Computed values

PET-MAD-S 1.6 (machine-learned potential) predicts that ordered Ga0.8Al0.2As (R3m) has a formation energy of -0.48 eV per atom. PBEsol gives InZnSiN3 (Cc) (under biaxial strain of +2.4% in the (001) plane, other dimensions fixed) a calculated band gap of 1.37 eV.